{"formula": "orthorhombic MgO6Pt3", "sg": "No. 65", "xc": "hybrid DFT (HSE06)", "calculated bandgap energy [eV]": 1.3}